Crystal & Case & Method & Remark & Result \\
\hline
sphalerite-structure AlN:Sc (50 at.% of cations) & cell and ions relaxed to zero stress, single Al₂₄Sc₂₄N₄₈ SQS cell & DFT (LDA) & not checked against measurements & energy relative to the wurtzite phase 70.0 meV per formula unit \\
clean (0001) surface of ruthenium & band of the C-C stretch of CH3 bonded to C (mixed with the rock of CH3 bonded to C; skeletal bend at S bonded to C and three Ru; one mode per cell) at the reacting site after the step EtSH → SEt* + H* (EtSH dissociates at a bond to H), computational cell 1.0 nm² in area & r2SCAN+rVV10 & such values missed their lab check in r2SCAN+rVV10; the product may have lower forms & harmonic wavenumber 1055 cm-1; harmonic wavenumber with D in place of H 899 cm-1 \\
the reaction CH3C(CH)NC* → CH3C(C)NC* + H* on Ni(111) & - & RPBE//rev-vdW-DF2 & - & activation barrier from the adsorbed reactant 0.41 eV \\
β-Si3N4(0001) with 6.0 NH2 and 6.0 NH per nm² & etch step F2(g) → 2 F (near the surface, with no covalent bond to it), with none of the surface's bonds parted (the first reaction of F2 near the Si-N back bond of (*N)2SiF2; once the site has reacted with 1 HF; the site also has a dative bond to *NH2), 1.50 nm² cell & rev-vdW-DF2//r2SCAN+rVV10 & not checked against measurements; its electronic state is in doubt & reaction energy (from the separated reactants to the product) -1.60 eV \\